{"compound": "B2CSe", "space_group": "R3m", "system": "sheet, 1 layer", "method": "rev-vdW-DF2", "remark": "doubtful", "ionization potential [eV]": 4.0}